Sr4PbTe4Se [R3m]
functional: HSE06+D3
calculated band gap: 2.30 eV

BPSe3 [P-3]
functional: r2SCAN+rVV10
calculated band gap: 2.44 eV

RuCrP [Pnma]
functional: hybrid DFT (HSE06)
calculated band gap: 0.31 eV

PdInF5 [C2221]
functional: DFT (r2SCAN)
calculated band gap: 1.54 eV

Ga3AgY4 [Imm2]
functional: DFT (r2SCAN)
calculated band gap: 0.00 eV

WZrB3 [Cmcm]
functional: DFT (r2SCAN)
calculated band gap: 0.00 eV

YCaTe2 [P6_3/mmc]
functional: r2SCAN+rVV10
calculated band gap: 0.00 eV

ordered Mg0.5Cd0.5SiAs2 [I-4]
functional: hybrid DFT (HSE06)
calculated band gap: 1.89 eV

HgV2O6 [Pbcn]
functional: DFT (r2SCAN)
calculated band gap: 2.35 eV

Be2Cu2GeO5 [P-1]
functional: DFT (r2SCAN)
calculated band gap: 1.51 eV

Mg3Te2S [P4_2/mmc]
functional: r2SCAN+rVV10
calculated band gap: 2.24 eV

RuZr2O6 [P2_1/c]
functional: DFT (r2SCAN)
calculated band gap: 0.00 eV

Ni2Bi2S5 [P-1]
functional: r2SCAN+rVV10
calculated band gap: 0.28 eV

WP2Se7 [C2]
functional: r2SCAN+rVV10
calculated band gap: 0.56 eV

Be4Mg3P4S [R-3m]
functional: hybrid DFT (HSE06)
calculated band gap: 1.76 eV

lithium manganate(V) [Pmn2_1]
functional: hybrid DFT (HSE06)
calculated band gap: 3.98 eV